DFT results

According to LAK ΔSCF on r²SCAN geometries, an O atom (bonded to 4 Al at 1.82 to 2.14 Å; 4.4 Å into the amorphous Al2O3 from the electrode's outer plane) in a stack of amorphous Al2O3 between Mo(110) electrodes with 6.2 more O per nm² (remark: atoms' shifts narrowly missed their lab check; one small model of the interface; the stack has a lower, rebuilt form; the shift's zero is unsure by a few tenths of an eV) has an oxygen 1s binding energy minus its average over the amorphous Al<sub>2</sub>O<sub>3</sub> region 3 to 5.5 Å away from the metal of 1.17 eV.

At the r2SCAN level, an In atom (neighbours O at 2.09, 2.13, 2.20, 2.30 and 2.48 Å; H at 1.84 Å; nearest metal In at 3.18 Å; 1.84 Å from the defect) at an O vacancy holding one H (charge +1; as H on metal; the missing O was bonded to 4 In; nearest metals In at 2.1 Å, In at 2.2 Å, In at 2.6 Å, In at 3.0 Å and In at 3.5 Å) in amorphous In-Zn oxide (In:Zn = 2:1) (remark: such values missed their lab check, which had only other elements; a learned potential made the glass) shows a QCC C_Q for In-115 of 352 MHz and a η<sub>Q</sub> of 0.23.

At the r²SCAN+rVV10 level, zinc-blende-type Al<sub>0.75</sub>Sc<sub>0.25</sub>N alloyed with Ga at a cation fraction of 50% (0 GPa, Ga<sub>24</sub>Sc<sub>12</sub>Al<sub>12</sub>N<sub>48</sub> quasirandom supercell, single configuration) shows a cell volume per cation of 23.58 Å^3.

According to r²SCAN+rVV10, a Hf atom (in C2H7HfNO; bonded to O and N, and to 3 O of the surface) of the adsorbed product of the step (O)2Hf(NMe2)2* + H2O → (O)2Hf(NMe2)(OH)* + HNMe2 (earlier: Hf(NMe2)4 binds at O-H and loses NMe2 as HNMe2, then the grafted group loses NMe2 as HNMe2 to another O-H) on OH-terminated m-HfO<sub>2</sub>(-111) (terminal OH: 2.3 nm⁻², bridging OH: 2.3 nm⁻²) (θ = 0.76 nm⁻²) (remark: the product may have lower forms) has a bond length d(Hf-O) of 1.94 Å, a bond length d(Hf-N) of 2.17 Å, a shortest Hf(adsorbate)–O(surface) bond length of 1.92 Å, a longest Hf–O bond length to the surface of 2.38 Å and a perpendicular height above the outermost heavy atom of the adsorbate-free substrate of 0.6 Å.